First-principles data

- Hg4 Pb1 Te5 (space group R-3m): GGA-PBEsol E_f -0.1 eV/atom
- Ga4Al4Sb5As3 (space group P3m1): r²SCAN E_f -0.3 eV/atom
- Al1 In2 P2 Sb1 (space group P-3m1): DFT-LDA (remark: doubtful: it includes the strain energy of another functional's geometry) E_f -0.1 eV/atom
- Ni1 Pd1 Si1 (space group P4/nmm): PET-OMat-S (machine-learned potential) E_f -0.7 eV/atom
- Ti2MoN3 (space group Immm): DFT-LDA E_f -1.9 eV/atom
- Ge1 Pt5 (space group C2/m): r²SCAN E_f -0.2 eV/atom
- Ba2Ag2ZnO2Te2 (space group I4/mmm): SevenNet-0+D3(BJ) (machine-learned potential) E_f -1.4 eV/atom
- Au3B2 (space group Imma): GGA-PBEsol E_f 0.6 eV/atom
- As1 K1 Na1 Rb1 (space group P63mc): SOGGA E_f -0.3 eV/atom
- Al4 As3 B1 Sb2 (space group Cm): GGA-PBEsol E_f -0.1 eV/atom
- Pb2Zn3SeTe4 (space group Immm): SevenNet-0 (machine-learned potential) E_f -0.3 eV/atom
- C3 Cr2 Ti2 (space group C2/m): GGA-PBEsol E_f -0.6 eV/atom
- Cs1 F6 K1 Se1 (space group P312): GGA-PBEsol E_f -2.3 eV/atom
- CuAgAl2S2Te2 (space group P1), P1 order with 58% unlike pairs: r²SCAN E_f -0.6 eV/atom
- Ru3Cu (space group Pmm2): MACE-MPA-0 (machine-learned potential) E_f 0.2 eV/atom
- Ge4Sn2STe5 (space group P3m1): HSE (remark: doubtful: it includes the strain energy of another functional's geometry) E_f -0.1 eV/atom